Mn-doped GaN (P63mc, 2.78% of Ga sites substituted, 1.2×10²¹ cm⁻³), periodic array of neutral dopants, at the undoped r2SCAN lattice, site symmetry 3m, no spin-orbit coupling by TASK on r2SCAN geometries (remark: not checked against measurements) -> impurity potential seen by electrons 1.21 eV from EC at a crystal momentum transfer of 0.61 Å⁻¹ (rms matrix element × V_cell) 33 eV Å³
crystalline InAs (F-43m) containing 6.25 N_As impurities per hundred As sites (1.1×10²¹ cm⁻³), periodic array of neutral dopants, at the undoped r2SCAN+rVV10 lattice, no spin-orbit coupling by TASK on r2SCAN geometries (remark: not checked against measurements) -> impurity potential seen by electrons 1.19 eV from EC at a crystal momentum transfer of 1.03 Å⁻¹ (rms matrix element × V_cell) 130 eV Å³
α-Ga2O3 (R-3c) with F/(F+O) = 4.17% (2.6×10²¹ cm⁻³), periodic array of neutral dopants, at the undoped r2SCAN lattice, no spin-orbit coupling by TASK on r2SCAN geometries (remark: not checked against measurements) -> impurity potential seen by electrons 1.91 eV from EC at a crystal momentum transfer of 0.86 Å⁻¹ (rms matrix element × V_cell) 17 eV Å³
cubic SrTiO3 (Pm-3m) with a 4.17% Cl fraction on the O sublattice (2.1×10²¹ cm⁻³), periodic array of neutral dopants, at the undoped r2SCAN lattice, no spin-orbit coupling by r²SCAN (remark: not checked against measurements; forms that distort the whole host were lower) -> impurity potential seen by electrons 0.09 eV from EC at a crystal momentum transfer of 0.80 Å⁻¹ (rms matrix element × V_cell) 33 eV Å³
I:CdSe in the wurtzite (P6₃mc) structure at [I] = 4.9×10²⁰ cm⁻³, i.e. 2.78% of the Se sites, periodic array of neutral dopants, at the undoped r2SCAN+rVV10 lattice, no spin-orbit coupling by LAK on r2SCAN geometries (remark: not checked against measurements) -> impurity potential seen by electrons 0.98 eV from EC at a crystal momentum transfer of 0.45 Å⁻¹ (rms matrix element × V_cell) 17 eV Å³
MgZnO2, Pmc2₁ phase, with 6.25% of Mg replaced by Al (1.3 × 10^21 cm^-3), ordered alloy, periodic array of neutral dopants, at the undoped r2SCAN lattice, no spin-orbit coupling by HSE06 on r2SCAN geometries (remark: not checked against measurements) -> impurity potential seen by electrons 1.26 eV from EC at a crystal momentum transfer of 0.74 Å⁻¹ (rms matrix element × V_cell) 31 eV Å³
Cl-doped GaN (P63mc, 2.78% of N sites substituted, 1.2×10²¹ cm⁻³), periodic array of neutral dopants, at the undoped r2SCAN lattice, no spin-orbit coupling by r²SCAN (remark: not checked against measurements) -> impurity potential seen by electrons 1.21 eV from EC at a crystal momentum transfer of 0.61 Å⁻¹ (rms matrix element × V_cell) 80 eV Å³
O-substituted 2H-MoTe2 (P63/mmc, 1% of Te replaced, N_O = 2.6×10²⁰ cm⁻³), bulk layered crystal, periodic array of neutral dopants, at the undoped r2SCAN+rVV10 lattice, no spin-orbit coupling by r2SCAN on r2SCAN+rVV10 geometries (remark: not checked against measurements) -> impurity potential seen by electrons 0.00 eV from EC at a crystal momentum transfer of 0.71 Å⁻¹ (rms matrix element × V_cell) 38 eV Å³